Calculated properties

Crystal	Case	Theory	Remark	Result
F-43m ZnTe host with iodine incorporated at 1.56% of the tellurium lattice positions (2.8×10²⁰ cm⁻³)	periodically arranged neutral impurities, cell dimensions from r2SCAN+rVV10 for the undoped crystal, no spin-orbit interaction	LAK on r²SCAN geometries	the same calculation in HSE06 missed its lab check; the sampled k-points may miss some valleys	E_F − E_V 2.519 eV; increase in the optical absorption threshold energy 0.424 eV; m*_e,opt 0.240 m_0; bare plasma energy 1.26 eV
InGaZnO4 (R3m) with Sb on 11.1% of the Zn sites (1.4×10²¹ cm⁻³)	crystal with Ga and Zn in separate layers, periodic array of neutral dopants, at the undoped r2SCAN lattice, site symmetry m, no spin-orbit coupling	TASK on r²SCAN geometries	the same calculation in HSE06 missed its lab check; another form is close in energy, and other methods may prefer it	E_F − E_V 4.100 eV; increase in the optical absorption threshold energy 1.444 eV; m*_e,opt 0.521 m_0; bare plasma energy 1.90 eV
MgZnO2 (Pmc21) with 6.25% of the Zn sites occupied by Sb (1.3×10²¹ cm⁻³)	ordered alloy, charge-neutral dopants repeated periodically, cell at the pristine-host r2SCAN lattice, dopant site symmetry m (Cs), spin-orbit omitted	TASK on r²SCAN geometries	the same calculation in HSE06 missed its lab check; another form is close in energy, and other methods may prefer it; the band is ill-defined, so it's taken as rigid; the Fermi level is uncertain; dopant states pin the Fermi level, so the carrier count is an estimate	E_F − E_V 4.715 eV; increase in the optical absorption threshold energy 0.944 eV
R3m InGaZnO4 with Ta substituted for 6.25% of the Zn atoms (7.7×10²⁰ cm⁻³)	periodically doped crystal, Ga and Zn segregated by layer, neutral dopants in a C_s configuration, cell held at the pristine r2SCAN size and shape, no spin-orbit interaction	LAK on r²SCAN geometries	the same calculation in HSE06 missed its lab check	E_F − E_V 3.655 eV; increase in the optical absorption threshold energy 1.686 eV; m*_e,opt 0.617 m_0; bare plasma energy 2.27 eV
Zn2SnO4 (P4122) with W on 6.25% of the Sn sites (7.7×10²⁰ cm⁻³)	periodic array of neutral dopants, at the undoped r2SCAN lattice, no spin-orbit coupling	TASK on r²SCAN geometries	the same calculation in HSE06 missed its lab check; the band is ill-defined, so it's taken as rigid; dopant states pin the Fermi level, so the carrier count is an estimate	E_F − E_V 3.499 eV; increase in the optical absorption threshold energy 0.599 eV
InGaZnO4 (R3m) with W on 6.25% of the Zn sites (7.7×10²⁰ cm⁻³)	crystal with Ga and Zn in separate layers, periodic array of neutral dopants, at the undoped r2SCAN lattice, site symmetry 3m, no spin-orbit coupling	TASK on r²SCAN geometries	the same calculation in HSE06 missed its lab check	E_F − E_V 3.979 eV; increase in the optical absorption threshold energy 1.337 eV; m*_e,opt 0.509 m_0; bare plasma energy 2.04 eV
F-43m BAs host with selenium incorporated at 1.56% of the arsenic lattice positions (5.7×10²⁰ cm⁻³)	periodically doped with neutral impurities, r2SCAN cell parameters from before doping, excluding SOC	TASK on r²SCAN geometries	the same calculation in HSE06 missed its lab check	E_F − E_V 1.733 eV; m*_e,opt 0.325 m_0; bare plasma energy 1.56 eV
BAs:Sn (F-43m, [Sn] = 1.1×10²¹ cm⁻³, 3.12% of the B sublattice)	periodically doped with neutral impurities, r2SCAN cell parameters from before doping, excluding SOC	TASK on r²SCAN geometries	the same calculation in HSE06 missed its lab check	E_F − E_V 1.723 eV; m*_e,opt 0.362 m_0; bare plasma energy 2.09 eV